Q: What does GLLB-SC give for IrPSe (P213, cubic)?
A: The electronic band gap (DFT, GLLB-SC) is 2.47 eV.